Calculated properties

CsCuWTe4 [I-4] by DD-r2SCANH with spin-orbit coupling → calculated bandgap energy 1.31 eV
Lu7SnW11SbO48 [P1] by r2SCAN → calculated bandgap energy 4.18 eV
Ac6PtI10 [P-1] by HSE06 → calculated bandgap energy 0.65 eV
HfZrO4 [P-1] by HSE06 → calculated bandgap energy 5.40 eV